Computed values

Crystal	Space group	Method	Remark	net magnetization [Bohr magnetons per atom]
W2SeS3	P-3m1, no. 164	r²SCAN+rVV10	-	0.00
Be2AsI	P-3m1, no. 164	HSE06+D3	-	0.00
TbNi4Pb	F-43m	r²SCAN	4f moments left out	0.00
RbHS	P2_1/m, no. 11	r²SCAN+rVV10	-	0.00
Cs2Ge2O3	Pnma, no. 62	r²SCAN	-	0.00
β-FeSe	P4/nmm	r²SCAN+rVV10	-	0.00
Na3TbCl6	P-3c1, no. 165	r²SCAN+rVV10	4f moments left out	0.00
La5Pb3Se	P63/mcm	GGA-PBE	-	0.00
RbTl2F3	C2/c	r²SCAN+rVV10	-	0.00
calcite-type ScBO3	R-3c, no. 167	BEEF-vdW	-	0.00
vacancy-ordered double perovskite K2PdCl6	-	HSE06+D3	-	0.00
PtCd	P4/mmm	GGA-PBE	-	0.00